At the DFT-r2SCAN level, triclinic AlGa3Sm4Sr4O16 in P1, #1 shows an energy separation between the CBM and the opposite-spin conduction band edge of 0.00 eV, a CB to CB+1 separation ΔE at the CBM k-point of 0.64 eV, a smallest separation ΔE_min to the next band for near-edge hole states of 0.01 eV, a smallest principal effective mass of holes of 3.29 m0, a highest hole effective mass in any crystal direction of 10.18 m0 and a splitting between the spin-up and spin-down valence band maxima of 0.00 eV. According to a calculation of effective masses (r²SCAN on HSE06's structure, without spin-orbit coupling), tetragonal Zn2LiBS4 in I-4, #82 has an energy separation between the CBM and the opposite-spin conduction band edge of 0.00 eV, a CB to CB+1 separation ΔE at the CBM k-point of 0.05 eV, a smallest separation ΔE_min to the next band for near-edge hole states of 0.00 eV, a smallest principal effective mass of holes of 0.86 m0, a highest hole effective mass in any crystal direction of 0.95 m0 and a splitting between the spin-up and spin-down valence band maxima of 0.00 eV.